Calculated properties

Task: estimate the r2SCAN result for largely disordered AuTi on amorphous HfO2 with 4.5 O/nm² between them (remark: a learned potential made the glass; this method failed its lab check).
Answer: effective metal work function 4.108 eV

Q: What does r²SCAN with HSE06 band edges give for the AuCu/InAs(100) interface (remark: this method failed its lab check)?
A: The electron injection barrier is -0.35 eV and the hole injection barrier is 0.60 eV.